Computed values

According to transition-state theory on ωB97M-V//PBE0-D3(BJ), the gas-phase reaction VH4 + NH3 → VH3(NH2) + H2 (remark: not checked against measurements; the reactants first form a complex; the barrier from the reactants' complex may be much higher) has a log10(k_obs/s⁻¹) under pseudo-first-order conditions, 100 Pa co-reactant, 300 °C of 6.5 and a log10(k_obs/s⁻¹) under pseudo-first-order conditions, 100 Pa co-reactant, 400 °C of 6.0.
According to transition-state theory on CCSD(T)//PBE0-D3(BJ), the gas-phase reaction SiH(NMe2)3 + H2O → SiH(NMe2)2(OH) + HNMe2 (remark: not checked against measurements; the barrier from the reactants' complex may be much higher) has a log10(k_obs/s⁻¹) under pseudo-first-order conditions, 100 Pa co-reactant, 200 °C of -6.2, a log10(k_obs/s⁻¹) under pseudo-first-order conditions, 100 Pa co-reactant, 300 °C of -4.8 and a log10(k_obs/s⁻¹) under pseudo-first-order conditions, 100 Pa co-reactant, 400 °C of -3.8.
At the transition-state theory on CCSD(T)//PBE0-D3(BJ) level, the gas-phase reaction InBr3 + H2S → InBr2(SH) + HBr (remark: not checked against measurements; the saddle lies below the separated products; the barrier from the reactants' complex may be much higher) shows a log10(k_obs/s⁻¹) under pseudo-first-order conditions, 100 Pa co-reactant, 200 °C of 0.5, a log10(k_obs/s⁻¹) under pseudo-first-order conditions, 100 Pa co-reactant, 300 °C of 0.9 and a log10(k_obs/s⁻¹) under pseudo-first-order conditions, 100 Pa co-reactant, 400 °C of 1.2.
According to transition-state theory on PBE0-D3(BJ), the gas-phase reaction Mo(OtBu)6 + H2O → Mo(OH)(OtBu)5 + tBuOH (remark: not checked against measurements; the barrier from the reactants' complex may be much higher) has a log10(k_obs/s⁻¹) under pseudo-first-order conditions, 100 Pa co-reactant, 200 °C of -18.2, a log10(k_obs/s⁻¹) under pseudo-first-order conditions, 100 Pa co-reactant, 300 °C of -14.8 and a log10(k_obs/s⁻¹) under pseudo-first-order conditions, 100 Pa co-reactant, 400 °C of -12.4.
According to transition-state theory on ωB97M(2)//PBE0-D3(BJ), the gas-phase reaction WBr5 + NH3 → WBr4(NH2) + HBr (remark: not checked against measurements; spin-orbit coupling is treated only roughly; the barrier from the reactants' complex may be much higher) has a log10(k_obs/s⁻¹) under pseudo-first-order conditions, 100 Pa co-reactant, 200 °C of -1.3, a log10(k_obs/s⁻¹) under pseudo-first-order conditions, 100 Pa co-reactant, 300 °C of -0.6 and a log10(k_obs/s⁻¹) under pseudo-first-order conditions, 100 Pa co-reactant, 400 °C of -0.2.
According to transition-state theory on CCSD(T)//PBE0-D3(BJ), the gas-phase reaction HfCp(NMe2)3 + HF → HfCpF(NMe2)2 + HNMe2 (remark: not checked against measurements; the reactants first form a complex; the barrier from the reactants' complex may be much higher) has a log10(k_obs/s⁻¹) under pseudo-first-order conditions, 100 Pa co-reactant, 200 °C of 6.4, a log10(k_obs/s⁻¹) under pseudo-first-order conditions, 100 Pa co-reactant, 300 °C of 5.7 and a log10(k_obs/s⁻¹) under pseudo-first-order conditions, 100 Pa co-reactant, 400 °C of 5.1.
According to transition-state theory on CCSD(T)//PBE0-D3(BJ), the gas-phase reaction ZnF2 + H2S → ZnF(SH) + HF (remark: not checked against measurements; the reactants first form a complex; the barrier from the reactants' complex may be much higher) has a log10(k_obs/s⁻¹) under pseudo-first-order conditions, 100 Pa co-reactant, 200 °C of 5.2, a log10(k_obs/s⁻¹) under pseudo-first-order conditions, 100 Pa co-reactant, 300 °C of 5.0 and a log10(k_obs/s⁻¹) under pseudo-first-order conditions, 100 Pa co-reactant, 400 °C of 4.8.
According to transition-state theory on PBE0-D3(BJ), the gas-phase reaction Rh(EtCp)(C2H4)2 + H2 → RhH(C2H4)2 + EtCpH (remark: not checked against measurements; the saddle lies below the separated products; oxidative addition wasn't searched) has a log10(k_obs/s⁻¹) under pseudo-first-order conditions, 100 Pa co-reactant, 200 °C of -13.1, a log10(k_obs/s⁻¹) under pseudo-first-order conditions, 100 Pa co-reactant, 300 °C of -10.1 and a log10(k_obs/s⁻¹) under pseudo-first-order conditions, 100 Pa co-reactant, 400 °C of -8.0.
At the transition-state theory on ωB97M-V//PBE0-D3(BJ) level, the gas-phase reaction SeF2 + NH3 → SeF(NH2) + HF (remark: not checked against measurements; the barrier from the reactants' complex may be much higher) shows a log10(k_obs/s⁻¹) under pseudo-first-order conditions, 100 Pa co-reactant, 200 °C of -8.5, a log10(k_obs/s⁻¹) under pseudo-first-order conditions, 100 Pa co-reactant, 300 °C of -6.6 and a log10(k_obs/s⁻¹) under pseudo-first-order conditions, 100 Pa co-reactant, 400 °C of -5.3.
According to transition-state theory on PBE0-D3(BJ), the gas-phase reaction AlMe2(OiPr) + NH3 → AlMe(NH2)(OiPr) + CH4 (remark: not checked against measurements; the barrier from the reactants' complex may be much higher) has a log10(k_obs/s⁻¹) under pseudo-first-order conditions, 100 Pa co-reactant, 200 °C of 0.3, a log10(k_obs/s⁻¹) under pseudo-first-order conditions, 100 Pa co-reactant, 300 °C of 0.7 and a log10(k_obs/s⁻¹) under pseudo-first-order conditions, 100 Pa co-reactant, 400 °C of 1.0.
According to transition-state theory on CCSD(T)//PBE0-D3(BJ), the gas-phase reaction AlEt3 + H2S → AlEt2(SH) + C2H6 (remark: not checked against measurements; the barrier from the reactants' complex may be much higher) has a log10(k_obs/s⁻¹) under pseudo-first-order conditions, 100 Pa co-reactant, 200 °C of 0.2, a log10(k_obs/s⁻¹) under pseudo-first-order conditions, 100 Pa co-reactant, 300 °C of 0.6 and a log10(k_obs/s⁻¹) under pseudo-first-order conditions, 100 Pa co-reactant, 400 °C of 0.9.
According to transition-state theory on ωB97M(2)//PBE0-D3(BJ), the gas-phase reaction SiH2(NEt2)2 + NH3 → SiH(NH2)(NEt2)2 + H2 (remark: not checked against measurements; the barrier from the reactants' complex may be much higher) has a log10(k_obs/s⁻¹) under pseudo-first-order conditions, 100 Pa co-reactant, 200 °C of -14.8, a log10(k_obs/s⁻¹) under pseudo-first-order conditions, 100 Pa co-reactant, 300 °C of -12.0 and a log10(k_obs/s⁻¹) under pseudo-first-order conditions, 100 Pa co-reactant, 400 °C of -10.0.